transition-state theory on ωB97M-V//r2SCAN+rVV10 predicts that the reaction MoOF4 → MoOF3* + F* at a full inhibitor layer of (dimethylamino)trimethylsilane (bound by SiMe3(NMe2) + H* → SiC3H9* + C2H7N; 2.8 per nm²), less one molecule per cell, on amorphous SiO2 surface with an OH density of 4.1 nm⁻² (1.45 nm² supercell, gas pressure 10 Pa) (remark: not checked against measurements; an unconfirmed saddle; one patch of a glass that a learned potential made; the slab has a lower form; with estimated vibrations) has a log10 of the rate constant of the reaction from the adsorbed state in s⁻¹ (400 °C) of 5.4. scalar-relativistic CCSD(T) gives an isolated pair of neutral Sb and Re atoms (lowest electronic state found, classical scattering by the repulsive part of the potential, by centre-of-mass energy) (remark: not checked against measurements) a momentum-transfer cross section (at 100 eV) of 5.70 Å².